First-principles data

Ti4VPd3 (P4/mmm, no. 123) by PET-OMat-S (machine-learned potential) → elastic constant C11 139.5 GPa, elastic constant C12 139.7 GPa, elastic constant C13 143.1 GPa, elastic constant C33 161.2 GPa, elastic constant C44 65.35 GPa